non-crystalline Al2O3 carrying 7.2 fluorine atoms per nm² of surface, F atom (bonded to W; one of 3 alike) of intact adsorbed WF6, coverage 0.90 × 10¹⁴ cm⁻²; PBEsol ΔSCF on r²SCAN+rVV10 geometries (remark: its lab check passed, but had no case like this; one small patch, and a learned potential made the glass; the surface is metastable, as it has a lower form; a bond of the surface opens; less sure, as electrons probably drifted into a level that the hole pulls down); binding energy E_b of the fluorine 1s level with respect to the vacuum level of the surface without adsorbates (calibrated to one measured line): 692.33 eV
hydroxylated monoclinic HfO2(-111), with 2.3 terminal OH and 2.3 bridging OH per nm², F atom (bonded to 3 Hf of the surface) of reacted NF3 (split into FN (on O) and 2 × F (on Hf)), coverage 0.76 per nm²; PBEsol ΔSCF on r²SCAN+rVV10 geometries (remark: its lab check passed, but had no case like this; other products may be lower); binding energy E_b of the fluorine 1s level with respect to the vacuum level of the surface without adsorbates (calibrated to one measured line): 690.55 eV
bare amorphous InGaZnO4, F atom (bonded to Xe, and to In of the surface) of intact adsorbed XeF2, coverage 0.86 per nm²; PBEsol ΔSCF on r²SCAN+rVV10 geometries (remark: its lab check passed, but had no case like this; one small patch, and a learned potential made the glass; at best metastable, as a reacted form is lower; less sure, as electrons probably drifted into a level that the hole pulls down); binding energy E_b of the fluorine 1s level with respect to the vacuum level of the surface without adsorbates (calibrated to one measured line): 690.86 eV
bare Mo(110), F atom (in F4Mo; bonded to Mo) of reacted MoF6 (split into F4Mo (on Mo) and 2 × F (on Mo)), coverage 0.89 per nm²; RPBE ΔSCF on r²SCAN+rVV10 geometries (remark: its lab check passed, but had no case like this; other products may be lower); F 1s binding energy (referenced to the Fermi level, calibrated to one measured line): 683.86 eV
(101)-oriented α-cristobalite SiO2 with a single-silanol surface concentration of 4.9 × 10¹⁴ cm⁻², F atom (in ClF2; bonded to Cl; F-Cl 1.77 Å) of reacted ClF3 (split into ClF2HO (with OH from the slab, with no bond to the surface) and F (on Si)), coverage 0.61 × 10¹⁴ cm⁻²; HSE06 ΔSCF on r²SCAN+rVV10 geometries (remark: its lab check passed, but had no case like this; other products may be lower); binding energy E_b of the fluorine 1s level with respect to the vacuum level of the surface without adsorbates (calibrated to one measured line): 689.63 eV
silicon (100) surface (2×1) whose dimers each carry one hydrogen atom and one OH group, with all the groups on the same side of the row, F atom (in C5H2F6O2; bonded to C; one of 6 alike) of reacted hexafluoroacetylacetone (enol) (inserted into a surface Si-Si bond), coverage 0.85 × 10¹⁴ cm⁻²; HSE06 ΔSCF on r²SCAN+rVV10 geometries (remark: its lab check passed, but had no case like this; other products may be lower); binding energy E_b of the fluorine 1s level with respect to the vacuum level of the surface without adsorbates (calibrated to one measured line): 692.23 eV
adsorbate-free Ru(0001), F atom (bonded to Si, and to Ru of the surface) of intact adsorbed SiMe3F, coverage 0.99 × 10¹⁴ cm⁻²; RPBE ΔSCF on r²SCAN+rVV10 geometries (remark: its lab check passed, but had no case like this; at best metastable, as a reacted form is lower); F 1s binding energy (referenced to the Fermi level, calibrated to one measured line): 685.87 eV
adsorbate-free Ir(111), F atom (bonded to Ir of the surface; one of 3 alike) of reacted ClF3 (split into Cl (on Ir) and 3 × F (on Ir)), coverage 0.98 × 10¹⁴ cm⁻²; PBEsol ΔSCF on r²SCAN+rVV10 geometries (remark: its lab check passed, but had no case like this; other products may be lower); F 1s binding energy (referenced to the Fermi level, calibrated to one measured line): 681.99 eV
adsorbate-free CoSi2(111) cut to expose an intact Si-Co-Si sandwich layer, F atom (in C2F3O; bonded to C; one of 3 alike) of reacted CF3COOH (split into OH (on Co and Si) and C2F3O (on Co and Si)), coverage 0.91 × 10¹⁴ cm⁻²; RPBE ΔSCF on r²SCAN+rVV10 geometries (remark: its lab check passed, but had no case like this; other products may be lower); F 1s binding energy (referenced to the Fermi level, calibrated to one measured line): 687.08 eV
bare RuAl (110) substrate, F atom (bonded to Mo, and to Al of the surface; F-Mo 2.09 Å, F-surface Al 1.85 Å; one of 2 alike) of intact adsorbed MoF6, coverage 1.00 × 10¹⁴ cm⁻²; PBEsol ΔSCF on r²SCAN+rVV10 geometries (remark: its lab check passed, but had no case like this; partly dissociated, with a bond stretched by over 18%; at best metastable, as a reacted form is lower); F 1s binding energy (referenced to the Fermi level, calibrated to one measured line): 684.83 eV
β-Si3N4 (0001) facet functionalized with OH at 6.0/nm² and NH at 6.0/nm², F atom (bonded to N of the surface; accepting an H bond from O) of reacted F2 (split into HF (with H from the slab, with no bond to the surface) and F (on N)), coverage 0.67 × 10¹⁴ cm⁻²; r²SCAN ΔSCF on r²SCAN+rVV10 geometries (remark: its lab check passed, but had no case like this; the surface is metastable, as it has a lower form; other products may be lower; less sure, as electrons probably drifted into a level that the hole pulls down); binding energy E_b of the fluorine 1s level with respect to the vacuum level of the surface without adsorbates (calibrated to one measured line): 691.81 eV
SiO2 on the {0001} faces of 4H-SiC (structural model 3), added F atom (bonded to 1 C at 1.43 Å; 0.7 Å into the amorphous SiO2 from the interface at the C face (000-1) of 4H-SiC) at a C dangling bond (backed by three Si) with added F (charge 0; at the interface at the C face (000-1) of 4H-SiC) in a stack; PBEsol ΔSCF on HSE06 geometries (remark: atoms' shifts narrowly missed their lab check; one small model of the interface); F 1s core-electron binding energy (CEBE) from the 4H-SiC VBM, with one-line calibration to experiment: 684.76 eV
bare TiN(100), F atom (bonded to Ti of the surface; one of 2 alike) of reacted octafluorocyclobutane (split into C4F6 (on Ti) and 2 × F (on Ti)), coverage 0.86 per nm²; RPBE ΔSCF on r²SCAN+rVV10 geometries (remark: its lab check passed, but had no case like this; other products may be lower); F 1s binding energy (referenced to the Fermi level, calibrated to one measured line): 683.88 eV
nitrided SiO2 on Si(001), added F atom (bonded to 1 Si at 1.60 Å; 0.1 Å into the amorphous SiO2 from the interface) at a Si dangling bond (backed by three Si) with added F (charge 0; 0.6 Å into the Si from the interface) in a stack; r²SCAN ΔSCF on HSE06 geometries (remark: atoms' shifts narrowly missed their lab check; one small model of the interface); depth of the F 1s core level below the Si valence band maximum, calibrated using one measured XPS peak: 685.27 eV